Simulation summary

crystal; system; method; remark; result
H-terminated Si(100)-(2×1) (one H per dimer atom); "band of the rock of CH3 bonded to N (mixed with the rock of CH3 bonded to C; the higher in wavenumber of 2 such; 2 modes per cell) at the reacting site after the step Si-H* + Hf(NEtMe)4 → Si-Hf(NEtMe)3* + HNEtMe, 1.2 nm² surface cell"; r2SCAN+rVV10; "not checked against measurements; this method's intensities are noisy on Si and Ge, and weak ones by twofold or more; the product may have lower forms"; infrared intensity per cell for polarization perpendicular to the surface 9.1 km/mol
alpha-cristobalite SiO2 (101) surface carrying 4.9 × 10¹⁴ single silanols/cm²; "band of the Hf-O stretch of OH bonded to Hf (mixed with the motion of the slab's own bonds; the highest in wavenumber of 3 such; one mode per cell) at the reacting site before the step Hf-O-H* + SiCl4 → Hf-O-SiCl3* + HCl (earlier: HfCl4 binds at O-H and loses Cl as HCl, then H2O replaces the grafted group's Cl with OH, releasing HCl (three times)), 1.6 nm² surface cell"; PBEsol; "not checked against measurements; less sure, as it couples to atoms that were held; rough, from few k-points"; IR intensity per cell summed over both in-plane directions 100 km/mol